Crystal, Space group, System, Functional, Remark, Result
Ga₃TiO₆, R3, same cell size and shape as TiIn₃O₆, PW91, -, density of states within about 0.2 eV of the Fermi energy 0.202 states/eV per atom
NaGaF4, I-4m2, -, DFT (PBE), -, calculated lowest direct band-gap energy E_dir 4.655 eV
BaTe₂, I4/mcm, -, DFT (PBE), -, directional harmonic mean hole mass ⟨1/mh*⟩⁻¹ 0.380 mₑ
WTiSi2, Pmc21, -, LAK, doubtful: it includes the strain energy of another functional's geometry, E_form -0.28 eV per atom
Ga4PAs3, P-4m2, -, PBE+D3(BJ), -, atomic volume 22.4 Å3/atom
olivine MnLiAsO₄, -, -, PET-OMat-S (machine-learned potential), not the ground state, atomic volume 12.1 Å3/atom
WS₃, P-42₁m, -, DFT (PBE), -, mass per unit volume 3.026 g/cm^3; ⟨dNN⟩ 2.178 Å; c-axis lattice parameter 3.811 Å; minimum nearest-neighbour distance for W 2.130 Å
rock salt HfN, Fm-3m, -, DFT (r2SCAN), without LO-TO splitting, ω_max(Γ) 500 cm⁻¹
TiTaV₂C₄, C2/m, -, PET-OMat-S (machine-learned potential), -, minimum optical phonon frequency ω_min at the Γ point (imaginary modes negative) 145.7 cm⁻¹
Al₂LuLaO₆, I-42m, -, DFT (PBEsol), -, electron effective mass m* 0.69 mₑ
MoTiN₂, P-6m2, "[0001] axis strained by +1.5%, remaining dimensions unchanged", DFT (PBE), -, ⟨dNN⟩ 2.167 Å; minimum distance from N to its nearest neighbors 2.143 Å; longest center-to-vertex distance in the N coordination polyhedron 2.207 Å
ordered Mg₀.₈₇₅Zn₀.₁₂₅O, P2/m, -1.5% biaxial strain parallel to (010), DFT (PBE), -, strain-induced change in total energy 5.236 meV atom⁻¹; average in-plane stress (σxx + σyy)/2 (tensile > 0) -5.614 GPa
AlGa₂InSb₄, Pmm2, -, HSE06@PBE, -, calculated band gap Eg 0.83 eV
VTaP₂, P4/mmm, -, PET-OMat-S (machine-learned potential), not the ground state, E_form -0.44 eV per atom
Mg3ZnO4, P3m1, "+3% biaxial strain in the (11-20) plane, other dimensions held", DFT (PBE), -, directional harmonic mean hole mass ⟨1/mh*⟩⁻¹ 0.976 mₑ
Cs2Pb2I3Br3, Pmm2, -, DFT (PBEsol), -, electron effective mass m* 0.35 mₑ
TiSi₂O₆, C222, -, DFT (LDA), -, atomic volume 15.2 Å3/atom
ordered Ti₀.₅Zr₀.₅S₂, P3m1, uniaxial [11-20] strain of -1.5%, PET-MAD-S 1.6+D3(BJ) (machine-learned potential), -, minimum optical phonon frequency ω_min at the Γ point (imaginary modes negative) 22.53 cm⁻¹
Li₂GeTeO₆, R3, -, DFT (PBE), without LO-TO splitting, ω_max(Γ) 728 cm⁻¹
VTi₂TaSi₄, Pmm2, at p = 16 GPa, DFT (PBEsol), -, unit-cell edge length a 3.392 Å; unit cell dimension b 7.413 Å; c-axis lattice parameter 4.150 Å; mass per unit volume 7.001 g/cm^3; ⟨dNN⟩ 2.503 Å; minimum distance from Si to its nearest neighbors 2.489 Å
NbZrV2Si4, Pmm2, -, DFT (PBEsol), -, E_form -0.41 eV per atom
ordered In₀.₅Ga₀.₅As, Pmm2, -, DFT (LDA), -, energy relative to the Pmn21 ordering 6.991 meV atom⁻¹
NbScSr₂O₆, I4/mmm, -, WC, doubtful: it includes the strain energy of another functional's geometry, E_form -3.35 eV per atom
AgLi₃, Fm-3m, -, DFT (PBEsol), -, density of states within about 0.2 eV of the Fermi energy 0.374 states/eV per atom; average Fermi velocity 7.470 10⁵ m/s